Simulation summary

r2SCAN+D3(BJ)-ATM run on GaAlNP (110) [Pmc21], thickness t = 6.1 Å finished: surface energy = 0.9 J/m2
HSE06 run on CdZn4S2Se3 [R3m] finished: energy of formation = -0.9 eV/atom
r2SCAN run on Au4Ag3In2 [C2/m] finished: lattice constant a = 9.199 Å, lattice constant b = 4.156 Å, lattice constant c = 8.944 Å, density = 13.56 g/cm³, mean distance to the nearest neighbour = 2.915 Å, β of the conventional cell = 106.2 °
r2SCAN run on tavorite-type LiNiSO4F, neutral S-on-Ni antisite (site 1 of 2), 32 atoms/cell finished: net spin moment of the cell = 0.000 μB, largest spin moment on one atom = 1.729 μB
HSE06 run on Mg2TiRh4In [P4/mmm], neutral In vacancy defect, 32 atoms per supercell, pure elements as reference (remark: doubtful: it includes the strain energy of another functional's geometry) finished: defect formation energy = 4.3 eV
HSE06 run on Ru2Co (11-20) [P-6m2], thickness t = 4.0 Å finished: net moment = 1.2 μB/atom
r2SCAN+D3(BJ)-ATM run on Pd9Ag2Sn [P4/mmm], substitutional Cd impurity at the Sn site, 1/4 substitution finished: substitution energy = 0.8 eV
PBEsol run on Au3Ag2CuIn2 (010) [Cm], thickness t = 7.5 Å finished: work function = 4.4 eV
r2SCAN+rVV10 run on ScSbSe3, Pb substituting for Sb in a sheet, 1 in 4 finished: substitution energy = -0.2 eV
PBEsol run on WTiO4 [Pmc21] finished: density of states within about 0.4 eV of the Fermi level = 0.460 states/eV per atom, shear modulus (Hill average) = 30.04 GPa, Young's modulus (Hill average) = 71.89 GPa, Poisson's ratio (Hill average) = 0.197, longitudinal speed of sound in a polycrystal = 3.990 km/s, transverse speed of sound in a polycrystal = 2.452 km/s
r2SCAN+rVV10 run on α-GeTe [R3m], Cr substituting for Ge, 12.5% Cr finished: net spin moment of the cell = 4 μB, largest spin moment on one atom = 3.949 μB
r2SCAN+SOC run on Ba3Ga4Si2 [C2/m], substitutional Al impurity at the Si site, 1/6 substitution finished: density of states within about 0.4 eV of the Fermi level = 0.434 states/eV per atom
r2SCAN run on AuCuSn3 (110) [P-1], thickness t = 7.6 Å finished: density of states within about 0.2 eV of the Fermi level = 0.336 states/eV per atom
r2SCAN-L run on Ti6VMoC4 [R3m], neutral Ti vacancy defect (site 1 of 2), 24 atoms/cell finished: density of states within about 0.4 eV of the Fermi level = 0.656 states/eV per atom
PBEsol run on Ti5Zn4Al [P4/mmm] finished: energy of formation = -0.3 eV/atom
HSE12s run on Ta3B2 (101) [P4/mbm], thickness t = 4.3 Å finished: calculated band gap = 0.0 eV